Calculated properties

DFT (PBEsol) gives MnFe2PdCo2 (P4mm) (remark: doubtful: it relaxed to a cell whose proportions differ from the given one's by over 8%; without LO-TO splitting) a highest-frequency Γ mode without LO–TO splitting of 293 cm^-1.

DFT (PBEsol) predicts that HfCo8 (I4/mmm) (spins ferromagnetic) has a magnetic moment of 1.2 μB per atom.

DFT (PBEsol) predicts that Sc2Ga4AlInO12 (C2) (+2% uniaxial strain along [100], other dimensions held) (remark: doubtful) has a harmonic mean of the directional hole effective masses of 2.365 m_0.

OFR2 gives Pt6GaSn (Fm-3m) (at 9 GPa) a density of states N(E) averaged over approximately EF ± 0.2 eV of 0.470 states/eV per atom.

DFT (PBEsol) predicts that CsTlRuF6 (F-43m) has a spin polarisation in the vicinity of the Fermi level of -100 % and a highest spin magnetic moment among all atomic sites of 1.506 μB.

HSE12s predicts that ordered Ga0.25Sc0.75N (Imm2) has a calculated VBM–CBM gap of 2.5 eV.

AM05 gives RbK4AgAs2 (R-3m) (remark: doubtful: it includes the strain energy of another functional's geometry) an enthalpy of formation of -0.4 eV per atom.

Experiment gives unstrained AlN (adamantine, P63mc) a band gap of 6.2 eV (300 K). r2SCANh predicts that rock-salt AlN (-0.75% uniaxial strain along [001]) has a calculated VBM–CBM gap of 6.2 eV.

r2SCAN+D3(BJ) predicts that ordered VS0.8Se1.2 (P3m1) (-1.2% uniaxial strain along [1-100]) has a mean transverse strain ε_trans of 0.269 %.

MACE-MPA-0 (machine-learned potential) predicts that Y3Ni4Ge4 (Immm) has a volume of 17 Å^3/atom.

r2SCAN+D3(BJ) predicts that GaAlSe3 (Cmc2_1) (+2.4% biaxial strain in the (010) plane, other dimensions held) (remark: doubtful) has an electron effective mass of 0.16 m_0.

DFT (PBEsol) gives YPt2NiGa4 (R-3m) a density of states N(E) averaged over approximately EF ± 0.2 eV of 0.440 states/eV per atom.

DFT (r2SCAN) predicts that BaSrTl2I6 (R3) (+3% uniaxial strain along [0001]) has an onset energy of strong light absorption (abs. coeff. 10/μm) of 4.161 eV, a reflectance at 589 nm of 12.04 %, a real refractive index (589 nm) of 2.062, an extinction coefficient κ (λ = 589 nm) of 0.000, a real refractive index (193 nm) of 1.500 and an extinction coefficient κ (λ = 193 nm) of 1.371.

DFT (r2SCAN) predicts that V3Al2C2N3 (R3m) (on the lattice of V3Cr2C2N3) has a density of states N(E) averaged over approximately EF ± 0.2 eV of 0.399 states/eV per atom.

DFT (r2SCAN) predicts that Ti4GeN2 (Cmcm) has a density of states N(E) averaged over approximately EF ± 0.4 eV of 0.479 states/eV per atom.

r2SCAN+D3(BJ) predicts that C10H10Br2N2 (P-1) (at 2 GPa) has an electron effective mass of 1.73 m_0.